Calculated properties

compound  symmetry  case  theory  remark  surface energy γ [J m-2]
Al3Sb2P(100) slab  I-4m2, tetragonal  10.6 Å film  r²SCAN  doubtful: it includes the strain energy of another functional's geometry  0.7